Computed values

formula	space group	system	theory	computed largest Eg near the Fermi energy [eV]	computed E_LUMO − E_HOMO [eV]
magnesium cadmium zinc oxide (Mg2Cd2Zn3O7)	No. 160	-	DD-RSH-CAM	2.919	2.919
MgZn7S4Se4	No. 156	Li_{i}^0, supercell size: 48 atoms	r²SCAN	1.807	0.000
Sr2TeI2	P-3m1	Se substituting for Te, 1 in 7	r²SCAN	3.168	3.168
half-Heusler TiPtGe	-	-	PBEsol+U	0.882	0.882